{"compound": "Y₂Hf₃ZrRh₆", "space_group": "I4mm, no. 107", "method": "GGA-PBEsol", "formation energy [eV/atom]": -0.8}
{"compound": "Ta₂NbGa₂", "space_group": "P4/mbm, no. 127", "method": "optB88-vdW", "remark": "doubtful: it includes the strain energy of another functional's geometry", "formation energy [eV/atom]": -0.3}
{"compound": "MnFe8Ru3Pd4", "space_group": "P4mm", "method": "GGA-PBEsol", "remark": "doubtful", "formation energy [eV/atom]": 0.1}
{"compound": "Cs₂LiCoC₆N₆", "space_group": "Fm3̄m, no. 225", "method": "rSCAN", "formation energy [eV/atom]": -0.3}
{"compound": "Ag₉Cu", "space_group": "C2/m, no. 12", "method": "PET-OMat-S (machine-learned potential)", "formation energy [eV/atom]": 0.0}
{"compound": "La2Cu2CSi2", "space_group": "C2/m", "method": "PET-OMat-S (machine-learned potential)", "formation energy [eV/atom]": -0.3}
{"compound": "Ag2InNiF8", "space_group": "P2/m", "method": "r2SCAN+rVV10", "remark": "doubtful: it includes the strain energy of another functional's geometry", "formation energy [eV/atom]": -2.0}
{"compound": "SrMnO₃", "space_group": "R3̄c, no. 167", "method": "r²SCAN", "remark": "not the ground state", "formation energy [eV/atom]": -2.6}
{"compound": "Cs₂CdSnTeSe₃", "space_group": "Cmc2₁, no. 36", "method": "r2SCAN+D3(BJ)-ATM", "remark": "doubtful: it includes the strain energy of another functional's geometry", "formation energy [eV/atom]": -1.0}
{"compound": "Hf₈Ni₄As₃P", "space_group": "Cm, no. 8", "method": "r2SCAN+rVV10", "remark": "doubtful: it includes the strain energy of another functional's geometry", "formation energy [eV/atom]": -0.9}
{"compound": "CdGe₃Se₂Te₂", "space_group": "R3m, no. 160", "method": "SevenNet-0 (machine-learned potential)", "formation energy [eV/atom]": -0.2}
{"compound": "WPt₆Ti₅", "space_group": "Cmmm, no. 65", "method": "r²SCAN", "formation energy [eV/atom]": -0.9}
{"compound": "Rb3KHg2Pb2", "space_group": "Pm", "method": "PET-OMAD-S (machine-learned potential)", "formation energy [eV/atom]": -0.2}
{"compound": "TaTi₂Se₆", "space_group": "C2/m, no. 12", "method": "HSE06+D3(BJ)", "remark": "doubtful: it includes the strain energy of another functional's geometry", "formation energy [eV/atom]": -1.1}
{"compound": "In₅Au₂SnSb", "space_group": "Imm2, no. 44", "method": "OFR2", "formation energy [eV/atom]": -0.1}
{"compound": "CrB₂", "space_group": "R3̄m, no. 166", "method": "HSE", "remark": "doubtful: it includes the strain energy of another functional's geometry", "formation energy [eV/atom]": -0.1, "expt.": "CrB2 (P6/mmm): formation enthalpy -130 kJ/mol (298 K)"}